First-principles data

Formula  Space group  System  Theory  Remark  Result  measured
ReO3-type aluminum trifluoride  -  -  HSE06@PBE  -  calculated largest energy gap near the Fermi level 9.770 eV; calculated energy separation between the highest filled and lowest empty states 9.770 eV  AlF3 (R-3c): band gap = 11.0 eV (approximate value)
NiAgAl2  R-3m  -  WC  without LO-TO splitting  highest phonon wavenumber at q = 0 (without LO–TO splitting) 328 cm-1  -
alpha-HgI2  P42/nmc  sheet, 1 layer  HSE06@PBE  -  E_vac − E_VBM 6.7 eV  -
Cu  Fm-3m  Ag substituting for Cu, 1 in 27  PET-OMat-S (machine-learned potential)  -  energy of substitution 0.5 eV  -
CdMnTe2  P-3m1  -  DFT (LDA)  -  cell volume per atom 24 Å³ per atom  -
BiSb3S3Te3  Cm, #8  V_S⁰ defect (next to 2 Bi), 30-atom cell, chemical potentials of the pure elements  PBE+D3(BJ)  -  defect formation energy 1.4 eV  -
PbGePBr  Pmn2_1, #31  freestanding sheet, 2-layer slab  DFT-HSE06  -  calculated band gap 1.1 eV  -
Bi2Sb2Se3STe2  Pm, #6  freestanding sheet, 2-layer slab  HSE06+D3(BJ)  doubtful  E_vac − E_VBM 5.7 eV  -
LaFeSi(100) surface  P4/nmm, #129  thickness t = 8.1 Å  MACE-MPA-0 (machine-learned potential)  -  surface energy γ 1.2 J/m²  -
KH (potassium hydride)  Fm-3m, #225  (001) facet, thickness t = 16.8 Å  r2SCAN+D3(BJ)  doubtful: the cell, or its vacuum, may be too small for this result  CBM depth below vacuum 0.4 eV  -
thortveitite-type Mg2As2O7  C2/m  (110) surface, 15.5 Å film  PBE+D3(BJ)  doubtful: the cells may differ in a second way, such as a distortion that only some of them made, so their differences needn't come from the stated change  E_vac − E_VBM 7.6 eV  -
Ga2AlP3  P6_3mc, #186  -  DFT-PBEsol  -  calculated largest energy gap near the Fermi level 1.312 eV; calculated energy separation between the highest filled and lowest empty states 1.312 eV  -